compound	case	functional	remark	result
Cl-covered Si(001)-2×1	reaction Ge2H6(g) + Cl* → GeH3* + GeH3Cl(g) (exchange with a surface group; the two bonds swap partners) at a surface Ge atom next to Si, 2.36 nm² cell	r2SCAN+rVV10	not checked against measurements; includes a rearrangement after desorption	desorption energy of the gas-phase product -0.08 eV
hydroxylated α-quartz SiO2(0001) surface with a geminal silanol density of 9.7 OH/nm²	etch step (*O)2SiF(OH) + HF(g) + HF(g) → (*O)SiF2(OH) + *OH + HF(g) (HF breaking the Si-O back bond, with a second HF as the proton's relay), 1.44 nm² slab cell	RPBE//r2SCAN+rVV10	not checked against measurements; a better way to the gas may need less	desorption energy of the volatile product 0.24 eV